Simulation summary

rhombohedral YInS2 (space group R3m) | DFT (PBEsol) | unit cell dimension a: 3.904 angstrom | unit-cell parameter c: 22.40 angstrom | volumetric mass density: 4.513 g cm⁻³ | average nearest-neighbor distance: 2.811 angstrom | mean interatomic distance between sulfur and its 3 nearest neighbouring atoms: 2.720 angstrom
triclinic RuPtNi2Si8 (space group P-1), cobalt-for-nickel substitution, on 1 of 6 sublattice sites | DFT (r2SCAN) | unit cell dimension a: 3.900 angstrom | cell length b: 6.764 angstrom | unit-cell parameter c: 6.822 angstrom | mean dopant–neighbour distance over the 8 closest atoms: 2.334 angstrom | lattice volume change on a per-atom basis: -0.416 %